First-principles data

## MgZnO2 (C2/m, #12)
DFT (PBE) results
shortest distance between two atoms: 2.124 Å

## rutile-type SiO2(100), 8.4 Å film
HSE06@PBE results
ionization potential: 10.05 eV
lab value: SiO2 (amorphous): ionisation energy = 9.4 eV

## HfZrO4 (I41/a, #88)
WC results
calculated band gap: 4.24 eV

## alpha-cristobalite GeO2 (P41212), (100) surface, 5.0 Å film
HSE06@PBE results
calculated band gap: 5.43 eV
lab value: bulk GeO2 (rutile, P42/mnm): band gap = 4.68 eV

## CoAl2 (P-3m1, #164), substitutional gallium on the aluminum site, 5.56% Ga
DFT (LDA) results
density of states within about 0.4 eV of the Fermi level: 0.675 states/eV per atom
spin polarisation near the Fermi level: -8.62 %
net spin moment of the cell: 2.796 μB
largest spin moment on one atom: 0.354 μB

## CoPt2NiAl4 (Amm2), under +1.5% of biaxial strain in the (001) plane (on the ordered crystal's own axes)
DFT (r2SCAN) results
density of states within about 0.4 eV of the Fermi level: 0.458 states/eV per atom

## Mn (Fm-3m), (110) surface, 12.4 Å film
WC results
remark: doubtful: it includes the strain energy of another functional's geometry
surface energy: 3.33 J/m2

## B32 LiAl, substitutional zinc on the aluminum site, 12.5% Zn
MS2 results
remark: doubtful
density of states within about 0.4 eV of the Fermi level: 0.155 states/eV per atom

## Ta4VC5(010) (Immm, #71), 6.6 Å film
DFT (PBEsol) results
calculated band gap: 0.00 eV

## NbP(110) (I41md, #109), 4.7 Å film
rSCAN results
remark: doubtful: it includes the strain energy of another functional's geometry
surface energy: 2.10 J/m2

## stage-2 LiC12, 2D sheet, 1 layer
DFT (LDA) results
work function: 3.64 eV

## PdNiGeSi (Pm, #6), neutral germanium-on-palladium antisite (site 1 of 2), 32-atom cell, from the pure elements
DFT (r2SCAN) results
remark: doubtful: it includes the strain energy of another functional's geometry
formation energy: 3.07 eV

## Mg2BeZn2S5 (R3m), As substituting for S (next to 1 Be and 3 Zn), 1 in 20
DFT (PBEsol) results
lattice constant a: 3.785 Å
lattice constant c: 47.35 Å
mean distance from the doped site to its 4 nearest neighbours: 2.340 Å
change in volume per atom: 0.734 %

## Zr2CSn MAX phase (P63/mmc), Ge substituting for Sn, 12.5% Ge
DFT (PBE) results
density of states within about 0.4 eV of the Fermi level: 0.362 states/eV per atom

## Sb2O2BrI (P4mm, #99), 2D sheet, 2 layers
PBE+D3(BJ) results
remark: doubtful
ionization potential: 6.42 eV

## MgHg4Te5 (I-4m2, #119), substitutional antimony on the tellurium site (site 2 of 3), 20% Sb
DFT (PBEsol) results
lattice constant a: 4.533 Å
lattice constant c: 33.06 Å
mean distance from the doped site to its 4 nearest neighbours: 2.773 Å
change in volume per atom: -1.163 %